Simulation summary

| Crystal | Symmetry | Case | Functional | Remark | Result | expt. |
|---|---|---|---|---|---|---|
| Zn2SSe | P-4m2 | +0.8% biaxial strain in the (110) plane | Stillinger-Weber (force field) | without LO-TO splitting | highest zone-center phonon frequency 438 cm-1 | - |
| CoSi | Pnma | - | DFT-PBE | - | volume 11.7 Å³/atom | - |
| GaS | P63mc | shear strain of +3.38% between the [1-100] and [11-20] directions | PBE+D3(BJ) | - | lowest optical phonon at the zone centre (negative if imaginary) 15.05 cm⁻¹; mean electronic relative permittivity 6.546; long-wavelength refractive index (mean over directions) 2.558 | unstrained GaS (P63/mmc): refractive index = 2.715 (at 633 nm); unstrained GaS (hexagonal, P63/mmc): electronic permittivity = 6.7 (in the basal plane) |
| Ca6CN2Te | P4/mmm | - | MACE-MPA-0 (machine-learned potential) | - | volume 21.1 Å³/atom | - |